First-principles data

BaS2Zn [R-3m] | PBEsol | static relative permittivity 6.4
Sc2S3 [R-3], at 1 GPa | r2SCAN | static relative permittivity 18.3
Ba2Cl2Te [P-3m1] | PBEsol | static relative permittivity 9.1
ClISr [P4/nmm] | PBEsol | static relative permittivity 11.0
AlLuNb2O8 [Cm] | PBEsol | static relative permittivity 18.2
BrHN2Sr4 [R-3m] | r2SCAN | static relative permittivity 15.9
F6In2Zr [C2/m] | r2SCAN | static relative permittivity 22.6
zinc-blende beryllium selenide [F-43m], biaxially strained by -0.5% in the (001) plane | r2SCAN | static relative permittivity 7.4
cadmium pyroantimonate [Fd-3m] | r²SCAN+D3(BJ)-ATM | static relative permittivity 13.1
TlScCl2F4 [C2/m] | PBEsol | static relative permittivity 10.5
ordered Rb0.5Li0.5Cl [P4/nmm], +2.4% [001] uniaxial strain | r2SCAN | static relative permittivity 7.2
Ga2GeN4Zn [Pm] | PBEsol (remark: doubtful) | static relative permittivity 10.9
ordered SrTa0.5Nb0.5F7 [Pm] | r²SCAN+D3(BJ)-ATM | static relative permittivity 8.4
AcK2LaS4 [P2/m] | PBEsol | static relative permittivity 12.4
KCd2InSe4 [I-42m] | PBEsol (remark: doubtful: it relaxed to a cell whose proportions differ from the given one's by over 8%) | static relative permittivity 10.7
Al2Se2Te [I4_1md] | PBEsol | static relative permittivity 8.7
ordered Sn0.75Si0.25O2 [Immm] | PBEsol | static relative permittivity 15.3
SrCa2F6 [P-31m] | r2SCAN | static relative permittivity 8.0
Cs3KLi2P2 [Pm] | r2SCAN | static relative permittivity 14.7
RbNa2H3 [Immm] | PBEsol | static relative permittivity 9.3
F6He2MgTi [Fm-3m] | LDA | static relative permittivity 6.2
Br6CsMgSb [P312] | r2SCAN | static relative permittivity 9.2
CsNaO4Os [I-4], biaxially strained by -1.5% in the (100) plane | r2SCAN | static relative permittivity 4.4
Al2MoO9Sr3 [P-3m1] | r²SCAN+D3(BJ)-ATM | static relative permittivity 24.5
ordered In0.6Ga0.2Al0.2P [Cm], under 6 GPa pressure | r2SCAN | static relative permittivity 11.0
ScHfSbO6 [P312] | PBEsol | static relative permittivity 21.0
AuBa4Cl2CuO4 [C2/m] | PBEsol | static relative permittivity 9.1
ordered Sr0.5Ca0.5SnTe1.5S0.5 [Pm] | r2SCAN (remark: doubtful) | static relative permittivity 25.6
ordered Al0.25Ga0.75OF [P3m1] | r²SCAN+D3(BJ) | static relative permittivity 9.5
rock-salt strontium oxide [Fm-3m], biaxially strained by +2.4% in the (110) plane | PBEsol | static relative permittivity 23.0; vs observed: unstrained SrO (Fm-3m): static permittivity = 13.3 (273 K, at 2 MHz)
BaSnO3 [R-3c], on the lattice of PbSnO3 | PBEsol | static relative permittivity 19.2; vs observed: unstrained BaSnO3 (perovskite, Pm-3m): static permittivity = 18 (298 K)
Cs5CuSb2 [R-3m] | PBEsol (remark: doubtful) | static relative permittivity 16.1